Computed values

When the reaction Mo(CH2CHCH2)Cp(CO)2* + O* → Mo(CH2CHCH2)(CO)2* + cyclo[CH(O)CHCHCHCH]* on Mo(110) is calculated with rev-vdW-DF2 (remark: the saddle is only one stage's, and another may be higher; DFT didn't follow the whole path), the Mo–C distance in the transition state, breaking bond is 2.97 Å, the length of the forming C-O bond in the transition state is 1.45 Å, the rigid-slab imaginary frequency at the first-order saddle point, given as a positive number is 66 cm⁻¹, the net Bader charge on the adsorbate in the activated complex is -3.36 e and the ZPE correction to E_a,fwd is -0.03 eV.